r²SCAN run on Y₄Ir₃Pd in P4/mmm finished: Y 4d orbital occupancy per atom = 2.1, DOS-weighted average of E − EF over occupied Y 4d states = -2.88 eV, Ir 5d orbital occupancy per atom = 8.1, DOS-weighted average of E − EF over occupied Ir 5d states = -2.61 eV, Pd 4d orbital occupancy per atom = 9.3, DOS-weighted average of E − EF over occupied Pd 4d states = -3.46 eV
r2SCAN+rVV10 run on K₄(O₂)Br₃ in C2/c finished: K 3p orbital occupancy per atom = 6.0, barycentre of the filled part of the K 3p band referenced to the valence band edge Ev = -13.19 eV, O 2p orbital occupancy per atom = 4.2, barycentre of the filled part of the O 2p band referenced to the valence band edge Ev = -4.24 eV, Br 4p orbital occupancy per atom = 5.7, barycentre of the filled part of the Br 4p band referenced to the valence band edge Ev = -2.15 eV
r2SCAN+rVV10 run on CuIn₃P₂Te₂ in P4̄m2 finished: Cu 3d orbital occupancy per atom = 9.8, barycentre of the filled part of the Cu 3d band referenced to the valence band edge Ev = -2.20 eV, In 5s orbital occupancy per atom = 1.1, barycentre of the filled part of the In 5s band referenced to the valence band edge Ev = -6.68 eV, In 5p orbital occupancy per atom = 1.7, P 3p orbital occupancy per atom = 3.8
r²SCAN run on ScNbSb in I4/mmm finished: Sc 3d orbital occupancy per atom = 2.0, DOS-weighted average of E − EF over occupied Sc 3d states = -1.71 eV, Nb 4d orbital occupancy per atom = 4.4, DOS-weighted average of E − EF over occupied Nb 4d states = -1.94 eV, Sb 5s orbital occupancy per atom = 1.5, DOS-weighted average of E − EF over occupied Sb 5s states = -10.27 eV
r2SCAN+rVV10 run on LiCeUSe4 in Imma finished: Ce 5d orbital occupancy per atom = 1.7, Ce 4f orbital occupancy per atom = 1.2, barycentre of the filled part of the Ce 4f band referenced to the valence band edge Ev = -0.23 eV, U 6d orbital occupancy per atom = 2.3, U 5f orbital occupancy per atom = 2.8, barycentre of the filled part of the U 5f band referenced to the valence band edge Ev = -1.23 eV
r²SCAN run on Ba₂Ag₄Au₃In in P4̄m2 finished: In 5s orbital occupancy per atom = 1.6, DOS-weighted average of E − EF over occupied In 5s states = -5.22 eV, In 5p orbital occupancy per atom = 2.4, DOS-weighted average of E − EF over occupied In 5p states = -2.60 eV
r2SCAN+rVV10 run on Au₃SbTe in R3m finished: Te 5s orbital occupancy per atom = 1.8, DOS-weighted average of E − EF over occupied Te 5s states = -12.03 eV, Te 5p orbital occupancy per atom = 4.3, DOS-weighted average of E − EF over occupied Te 5p states = -3.49 eV
r2SCAN+rVV10 run on Fr₃RhO₃ in P2₁/m finished: Rh 4d orbital occupancy per atom = 7.4, barycentre of the filled part of the Rh 4d band referenced to the valence band edge Ev = -3.04 eV, O 2p orbital occupancy per atom = 5.0, barycentre of the filled part of the O 2p band referenced to the valence band edge Ev = -3.73 eV
r2SCAN+U run on Ba₂YFe₃O₈ in P4/mmm finished: O 2p orbital occupancy per atom = 5.2, barycentre of the filled part of the O 2p band referenced to the valence band edge Ev = -3.20 eV
r2SCAN+rVV10 run on Ag₂Bi₂Al₂S₃Cl₈ in P6̄2c finished: Ag 4d orbital occupancy per atom = 9.8, barycentre of the filled part of the Ag 4d band referenced to the valence band edge Ev = -3.09 eV, Bi 6s orbital occupancy per atom = 1.9, barycentre of the filled part of the Bi 6s band referenced to the valence band edge Ev = -10.57 eV, Bi 6p orbital occupancy per atom = 2.1, Al 3p orbital occupancy per atom = 1.5
r²SCAN run on RbKPbO3 in C2/c finished: Pb 6p orbital occupancy per atom = 1.0, barycentre of the filled part of the Pb 6p band referenced to the valence band edge Ev = -2.42 eV, O 2p orbital occupancy per atom = 5.0, barycentre of the filled part of the O 2p band referenced to the valence band edge Ev = -1.09 eV
r²SCAN run on EuHP₄O₁₂ in P1̄ finished: Eu 5d orbital occupancy per atom = 1.1, barycentre of the filled part of the Eu 5d band referenced to the valence band edge Ev = -3.50 eV, Eu 4f orbital occupancy per atom = 6.1, barycentre of the filled part of the Eu 4f band referenced to the valence band edge Ev = -0.68 eV, H 1s orbital occupancy per atom = 0.4, barycentre of the filled part of the H 1s band referenced to the valence band edge Ev = -7.72 eV